α-Al2O3 (R-3c), Ga on Al's site next to interstitial H, in its lowest form at each charge / DFT (r2SCAN) (remark: not checked against measurements) / ε(+1/-1) − Ev 4.46 eV / pressure derivative of the (+1/-1) level position above the valence-band maximum 6 meV/GPa / pressure coefficient of the (+1/-1) transition level relative to the conduction band, as depth below the CBM 44 meV/GPa